Compound; Symmetry; Method; mh* (∥ b) [mₑ]
V2O3F3; C2; r2SCAN+U; 3.4